DFT results

At the HSE06 level, orthorhombic ordered Si0.5Ge0.5O2 (No. 17) (2/2 SL) shows a density of 2.877 g/cm³, a mean distance to the nearest neighbour of 1.655 Å, a lattice constant a of 5.045 Å, a lattice constant b of 7.530 Å, a lattice constant c of 5.006 Å and a mean distance from Si to its 4 nearest neighbours of 1.619 Å.

According to PBEsol, trigonal ZnMnSr2O2SeS (No. 156) (1/1 SL) has a reflectance at 589 nm of 19.61 %, a refractive index at 589 nm of 2.586, an extinction coefficient at 589 nm of 0.088, a refractive index at 193 nm of 2.248 and an extinction coefficient at 193 nm of 1.524.

At the PBEsol level, Sc2Mn2CoAl (C2/m) shows a volume of 14 Å³/atom.

According to HSE06, MgAs2 (I4122) has a bulk modulus of 42 GPa.

According to vdW-DF-cx, FrZnAs (P-6m2) has a shear modulus (Hill average) of 20.99 GPa, a Young's modulus (Hill average) of 51.90 GPa, an elastic constant C11 of 79.76 GPa, an elastic constant C12 of 26.78 GPa, an elastic constant C13 of 9.36 GPa and an elastic constant C33 of 54.80 GPa.

According to vdW-DF-C09, orthorhombic Ga4Pd2La2SiGe (No. 25) (1/1 SL) has a density of states within about 0.4 eV of the Fermi level of 0.281 states/eV per atom.

According to PBEsol, cubic AlPtCoMn (No. 216) has a density of states within about 0.4 eV of the Fermi level of 0.337 states/eV per atom, a spin polarisation near the Fermi level of 33.69 % and a largest spin moment on one atom of 3.360 μB.

According to r2SCAN, tetragonal FeCu3Se2S2 (No. 111) (2/2 SL) has a density of states within about 0.4 eV of the Fermi level of 0.466 states/eV per atom, a spin polarisation near the Fermi level of 70.31 %, a shear modulus (Hill average) of 20.17 GPa, a Young's modulus (Hill average) of 51.54 GPa, a largest spin moment on one atom of 3.140 μB and an orbital moment of the most magnetic element of 0.036 μB.

At the r2SCAN level, orthorhombic W2B (ditungsten boride) (No. 60) shows a formation energy of -0.1 eV/atom. Experimentally, W2B (tetragonal, I4/mcm) has a formation enthalpy of -66.9 kJ/mol (298 K).

At the HSE06 level, Y2SnGe (Amm2) (3 + 3 superlattice) shows a formation energy of -0.9 eV/atom.

At the PBEsol level, hexagonal CoCrSi (No. 194) shows a volume of 11 Å³/atom.

At the HSE06 level, trigonal NaTiS2 (sodium titanium disulfide) (No. 164) shows a density of states within about 0.4 eV of the Fermi level of 0.430 states/eV per atom.